First-principles data

[transition-state theory on optB88-vdW//r2SCAN+rVV10] Si0.5Ge0.5(100)-(2×1) with the dangling bond of each dimer atom saturated by one H, reaction Ge-H* + SiH3Cl → Ge-Cl* + SiH4, 1.22 nm² cell, gas at 10 Pa (remark: not checked against measurements; one random arrangement of the alloy): log10 of the rate constant of desorption of the gaseous product in s⁻¹ (250 °C) = 12.9
[transition-state theory on optB88-vdW//r2SCAN+rVV10] bare Cu(111), reaction HfCp(NMe2)3 → C11H22HfN3* + H* (by C-H scission; HfCp(NMe2)3 = (cyclopentadienyl)tris(dimethylamido)hafnium) at a full inhibitor layer of thiophene (bound by thiophene → C4H3S* + ½ H2; 4.7 per nm²), 1.48 nm² cell, gas at 10 Pa (remark: not checked against measurements; with estimated vibrations): Arrhenius activation energy of the reaction from the adsorbed state (250 °C) = 1.85 eV, log10 of the rate constant of the reaction from the adsorbed state in s⁻¹ (250 °C) = -5.1, log10 of the reaction probability per collision (250 °C) = -17.3
[transition-state theory on ωB97M-V//r2SCAN+rVV10] hydroxylated monoclinic ZrO2(-111), with 4.5 bridging OH per nm², carrying the product of O-H* + MoO2(acac)2 → O-MoO2(acac)* + Hacac, reaction MoO2(acac)* + H2 → MoHO2* + Hacac, 1.33 nm² cell, gas at 10 Pa (remark: not checked against measurements): Arrhenius activation energy of the reaction from the adsorbed state (250 °C) = 1.67 eV, log10 of the rate constant of the reaction from the adsorbed state in s⁻¹ (250 °C) = -4.6, log10 of the reverse rate constant in s⁻¹ (250 °C) = 4.7, Arrhenius activation energy of desorption of the gaseous product (250 °C) = 0.68 eV, log10 of the rate constant of desorption of the gaseous product in s⁻¹ (250 °C) = 11.2, log10 of the reaction probability per collision (250 °C) = -17.4
[transition-state theory on optB88-vdW//r2SCAN+rVV10] amorphous HfO2 with 6.7 OH per nm², reaction O-H* + HfCp(NMe2)3 → O-Hf(C5H5)(NMe2)2* + HNMe2 (HfCp(NMe2)3 = (cyclopentadienyl)tris(dimethylamido)hafnium) at a full inhibitor layer of octylphosphonic acid (bound by OctPO3H2 + OH* → PC8H17O3* + H* + H2O; 5.0 per nm²), less one molecule per cell,, 1.19 nm² cell, gas at 10 Pa (remark: not checked against measurements; from a constrained structure, not a true saddle; one patch of a glass that a learned potential made; the reference layer relaxed to a lower form; with estimated vibrations): log10 of the rate constant of the reaction from the adsorbed state in s⁻¹ (250 °C) = -67.3
[transition-state theory on rev-vdW-DF2//r2SCAN+rVV10] TiN(111) slab with NH groups filling all the positions that would continue the N sublattice, reaction N-H* + MoF6 → N-MoF5* + HF, 0.93 nm² cell, gas at 10 Pa (remark: this method missed its lab check on sticking probabilities; crowded by its periodic images; the adsorbed molecule is an ion): log10 of the net rate per site in s⁻¹, ignoring competing reactions (150 °C) = -9.1, log10 of the net rate per site in s⁻¹, ignoring competing reactions (250 °C) = -5.3, log10 of the net rate per site in s⁻¹, ignoring competing reactions (350 °C) = -2.7, log10 of the net rate per site in s⁻¹, ignoring competing reactions (450 °C) = -1.2
[rev-vdW-DF2//r2SCAN+rVV10] W(110) with a (2×1) overlayer of 0.5 ML O in threefold hollow sites, reaction MoCl5 → MoCl4* + Cl* at a full inhibitor layer of butanethiol (bound by BuSH → C4H9S* + ½ H2; 5.3 per nm²), less one molecule per cell,, 1.70 nm² cell (remark: not checked against measurements; a product has no bond to the surface, and might desorb; the reference layer relaxed to a lower form): reaction energy (from the separated reactants to the adsorbed products) = -1.27 eV
[r2SCAN+rVV10] bare Ru(0001), reaction SiH2(NEt2)2 → SiH(NEt2)2* + H* (SiH2(NEt2)2 = bis(diethylamino)silane) at a full inhibitor layer of butanethiol (bound by BuSH → C4H9S* + ½ H2; 5.7 per nm²), less one molecule per cell,, 1.57 nm² cell (remark: an unconfirmed saddle): Bader charge of the reacting Ru atom at the transition state = -0.27 e, Bader charge of the reacting Si atom at the transition state = 2.33 e, Bader charge of the reacting H atom at the transition state = -0.18 e
[r2SCAN+rVV10] bare Mo(110), (cyclopentadienyl)indium adsorbed on a full inhibitor layer of (dimethylamino)trimethylsilane (bound by SiMe3(NMe2) → SiC5H14N* + ½ H2; 2.0 per nm²), less one molecule per cell,, 1.54 nm² cell (remark: not checked against measurements): molecular adsorption energy (negative if bound) = -2.44 eV
[transition-state theory on r2SCAN+rVV10] bare NiSi(010) slab cut from the Pnma cell with b as its shortest edge, bis(ethylcyclopentadienyl)ruthenium adsorbed on a full inhibitor layer of aniline (bound by aniline → C6H6N* + H*; 2.7 per nm²), less one molecule per cell,, 1.13 nm² cell, gas at 10 Pa (remark: not checked against measurements; crowded by its periodic images; the slab has a lower form; with estimated vibrations): log10 of the equilibrium fractional coverage by the intact molecule, ignoring reactions (250 °C) = -3.2
[r2SCAN+rVV10] Si(100)-(2×1), with one H on each dimer atom, reaction Ru(acac)2(CO)2 → RuC12H14O6* (in which the surface's Si-Si bond parts; Ru(acac)2(CO)2 = bis(acetylacetonato)dicarbonylruthenium), 2.36 nm² cell (remark: this method missed its lab check on barriers): activation barrier (from the adsorbed state) = 2.30 eV, transition-state energy (relative to the separated reactants) = 1.73 eV
[transition-state theory on r2SCAN+rVV10] a-SiO2 with an OH site density of 4.1 sites/nm², reaction O-H* + Ru(tmm)(CO)3 → O-Ru(CO)3(tmm·H)* (Ru(tmm)(CO)3 = tricarbonyl(trimethylenemethane)ruthenium) at a full inhibitor layer of phenol (bound by phenol + OH* → C6H5O* + H2O; 4.1 per nm²), less one molecule per cell,, 1.45 nm² cell, gas at 10 Pa (remark: not checked against measurements; from a constrained structure, not a true saddle; one patch of a glass that a learned potential made; the slab has a lower form; with estimated vibrations): log10 of the prefactor of the reaction from the adsorbed state in s⁻¹ (250 °C) = 11.9, log10 of the rate constant of the reaction from the adsorbed state in s⁻¹ (250 °C) = -4.3
[transition-state theory on optB88-vdW//r2SCAN+rVV10] a-MoO3 surface (4.1 OH nm⁻²) representing the native oxide of molybdenum, bis(ethylcyclopentadienyl)ruthenium adsorbed on a full inhibitor layer of aniline (bound by aniline + OH* → C6H6N* + H2O; 2.7 per nm²), less one molecule per cell,, 1.46 nm² cell (remark: not checked against measurements; one patch of a glass that a learned potential made; with estimated vibrations): Arrhenius activation energy of molecular desorption (250 °C) = 1.14 eV, log10 of the rate constant of molecular desorption in s⁻¹ (150 °C) = 4.7, log10 of the rate constant of molecular desorption in s⁻¹ (250 °C) = 7.3, log10 of the rate constant of molecular desorption in s⁻¹ (350 °C) = 9.0
[rev-vdW-DF2//r2SCAN+rVV10] a-Si3N4 with 4.3 F/nm² and 4.3 NH/nm², reaction Ru(EtCp)2 → Ru(EtCp)* + EtCp* (opening one of the surface's Si-N bonds; Ru(EtCp)2 = bis(ethylcyclopentadienyl)ruthenium), 1.16 nm² cell (remark: r2SCAN+rVV10 missed its lab check on barriers; crowded by its periodic images; its edge-sharing tetrahedra may be unusually reactive; one patch of a glass that a learned potential made; the slab has a lower form): activation barrier (from the adsorbed state) = 2.88 eV
[r2SCAN+rVV10] native-oxide model for ruthenium consisting of a disordered RuO2 layer on Ru(0001) with 3.8 OH per square nanometre, bis(ethylcyclopentadienyl)ruthenium adsorbed on a full inhibitor layer of butanethiol (bound by BuSH + OH* → C4H9S* + H2O; 3.8 per nm²), 1.57 nm² cell (remark: not checked against measurements; one patch of a glass that a learned potential made): molecular adsorption energy (negative if bound) = -0.73 eV
[HSE06-D3(BJ)//r2SCAN+rVV10] wurtzite-type CoO(0001) surface with a bridging OH coverage of 5.7 nm⁻² (model of the native oxide of Co), reaction O-H* + SiMe2(NMe2)2 → O-SiMe2(NMe2)* + HNMe2 (SiMe2(NMe2)2 = bis(dimethylamino)dimethylsilane), 1.40 nm² cell (remark: r2SCAN+rVV10 missed its lab check on barriers; a lower path may exist): transition-state energy (relative to the separated reactants) = 0.29 eV
[r2SCAN+rVV10] amorphous WO3 with 4.1 OH/nm² (model of the native oxide on W), H2O adsorbed on a full inhibitor layer of trimethoxy(propyl)silane (bound by Si(nPr)(OMe)3 + H* → SiC5H13O2* + CH4O; 2.0 per nm²), 1.46 nm² cell (remark: one patch of a glass that a learned potential made): change in the cell's dipole moment on adsorption (positive if its positive end points outward) = -0.16 e Å, zero-point correction to the adsorption energy = 0.08 eV, harmonic entropy of adsorption (250 °C, 1 bar) = -121 J/(mol K)